First-principles data

harmonic transition-state theory on rev-vdW-DF2 predicts that the dissociation of adsorbed N2H4 into adsorbed NH2NH and H on C2H5-precovered Ru(0001) (5.9 C2H5 per nm²) (in-plane cell area 1.02 nm²) (remark: this method missed its lab check on clean surfaces' barriers) has a log₁₀ of the forward rate constant kf (s⁻¹) at 200 °C of 9.4, a log₁₀ of the forward rate constant kf (s⁻¹) at 300 °C of 10.1, a log₁₀ of the forward rate constant kf (s⁻¹) at 400 °C of 10.6 and a log10(k_rev/s⁻¹) at 300 °C, per site at unit coverages of 1.3.
harmonic transition-state theory on r2SCAN+rVV10//rev-vdW-DF2 predicts that the reaction Cu(hfac)(cod)* → Cu(CF3C(O)CC(CF3)O)(cod)* + H* on Al-terminated θ-CuAl2(001) precovered with 15.9 Al per nm² (1.83 nm² cell, cod: 1,5-cyclooctadiene, hfac: hexafluoroacetylacetonate) (remark: the same calculation in rev-vdW-DF2 missed its lab check on clean surfaces' barriers; the surface itself rearranges; may be too fast, as any rise to the separated fragments isn't counted) has a log₁₀ of the forward rate constant kf (s⁻¹) at 200 °C of -12.1, a log₁₀ of the forward rate constant kf (s⁻¹) at 300 °C of -7.7, a log₁₀ of the forward rate constant kf (s⁻¹) at 400 °C of -4.6 and a log10 of the reactive sticking probability at 300 °C of -0.2.
harmonic transition-state theory on optB88-vdW//rev-vdW-DF2 predicts that the reaction Ni(iPr-dad)2* → Ni(iPr-dad)* + iPr-dad* on Al/Ni-terminated NiAl(110) precovered with 1.8 CH3CH(CH2)CH3 per nm² (1.64 nm² cell, iPr-dad: 1,4-diisopropyl-1,4-diazabutadiene) (remark: the same calculation in rev-vdW-DF2 missed its lab check on clean surfaces' barriers; DFT didn't follow the whole path; may be too fast, as any rise to the separated fragments isn't counted) has a log₁₀ of the forward rate constant kf (s⁻¹) at 200 °C of 2.2, a log₁₀ of the forward rate constant kf (s⁻¹) at 300 °C of 3.7 and a log₁₀ of the forward rate constant kf (s⁻¹) at 400 °C of 4.8.
harmonic transition-state theory on optB88-vdW//rev-vdW-DF2 predicts that the reaction Mo(NH3)(CO)5* → Mo(NH2)(CO)5* + H* on Mo/N-terminated β-Mo2N(001) (remark: the same calculation in rev-vdW-DF2 missed its lab check on barriers; only an estimate, as no saddle converged) has a log₁₀ of the forward rate constant kf (s⁻¹) at 200 °C of -9.0, a log₁₀ of the forward rate constant kf (s⁻¹) at 300 °C of -5.1, a log₁₀ of the forward rate constant kf (s⁻¹) at 400 °C of -2.4 and a log10(k_rev/s⁻¹) at 300 °C, per site at unit coverages of -4.3.
harmonic transition-state theory on rev-vdW-DF2 gives the reaction Sc(Me-amd)3* → Sc(Me-amd)2* + Me-amd* on Al/Sc-terminated Al3Sc(111) precovered with 2.5 CH3CH(CH2)CH3 per nm² (2.03 nm² cell, Me-amd: N,N'-dimethylacetamidinate) (remark: this method missed its lab check on clean surfaces' barriers; may be too fast, as any rise to the separated fragments isn't counted) a log₁₀ of the forward rate constant kf (s⁻¹) at 200 °C of 1.6, a log₁₀ of the forward rate constant kf (s⁻¹) at 300 °C of 3.6, a log₁₀ of the forward rate constant kf (s⁻¹) at 400 °C of 5.0 and a decadic logarithm of the reactive sticking coefficient at 300 °C in the absence of blocking by the layer of -5.3.
harmonic transition-state theory on RPBE//rev-vdW-DF2 gives the formation of N(CH3)2* and SiI3* from SiI3N(CH3)2* on (10-11)-oriented hexagonal MoSi2 with a terminating Si layer (remark: the reactant is unbound in this method, so this means little) a log₁₀ of the forward rate constant kf (s⁻¹) at 200 °C of -4.1, a log₁₀ of the forward rate constant kf (s⁻¹) at 300 °C of -1.3 and a log₁₀ of the forward rate constant kf (s⁻¹) at 400 °C of 0.8.
harmonic transition-state theory on RPBE//rev-vdW-DF2 predicts that the reaction Ti(CH3CH(CH3)O)3* → TiO(CH3CH(CH3)O)2* + CH3CHCH3* on N/Ti-terminated TiN(100) has a log₁₀ of the forward rate constant kf (s⁻¹) at 200 °C of 2.2, a log₁₀ of the forward rate constant kf (s⁻¹) at 300 °C of 4.1, a log₁₀ of the forward rate constant kf (s⁻¹) at 400 °C of 5.4 and a log10(k_rev/s⁻¹) at 300 °C, per site at unit coverages of -0.2.
harmonic transition-state theory on r2SCAN+rVV10//rev-vdW-DF2 gives the reaction IrO* → Ir* + O* on Ir(100) (remark: the same calculation in rev-vdW-DF2 missed its lab check on barriers; a much lower path may exist) a log₁₀ of the forward rate constant kf (s⁻¹) at 200 °C of -5.0, a log₁₀ of the forward rate constant kf (s⁻¹) at 300 °C of -1.9, a log₁₀ of the forward rate constant kf (s⁻¹) at 400 °C of 0.2 and a log10(k_rev/s⁻¹) at 300 °C, per site at unit coverages of 6.2.